At the r2SCAN level, an O atom (bonded to 3 Ga; 2.68 Å from the defect) at interstitial H (charge -1; as H on metal; nearest metals Ga at 1.6 Å, Ga at 2.3 Å, In at 2.5 Å, Ga at 3.0 Å and Ga at 3.2 Å) in amorphous phase of InGaZnO4 (270 K/ps quench) (remark: not checked against measurements; a learned potential made the glass; usually not the lowest form at this charge; without the cell's charged background, about 0.2 eV higher per unit of positive charge; with the core hole its sign may differ) shows an initial-state ΔBE(O 1s) vs. the O mean in the defect-free film of 0.87 eV and an O 1s BE shift (initial state only, same atom, defective minus pristine) of -0.04 eV.